DFT results

NiCu2Al2 in R3m by r²SCAN → lattice constant a 2.682 Å, lattice parameter c 30.27 Å
La2Pd3InSn4 in P-4m2, neutral Sn vacancy (site 3 of 3), 30-atom cell by GGA-PBEsol → mean density of states in a window of roughly ±0.4 eV centred on E_F 0.494 states/eV per atom